amorphous phase of In-Ga-Zn-O with 1:1:2 cation stoichiometry, O atom (bonded to 1 Ga and 2 Zn at 1.85 to 1.97 Å), undefected host, quenched structure no. 1; DFT-r2SCAN (remark: such values missed their lab check; a learned potential made the glass; the sign means little, as η is near 1); C_Q (e²qQ/h) of ¹⁷O 4.09 MHz; electric-field-gradient (EFG) asymmetry η 0.98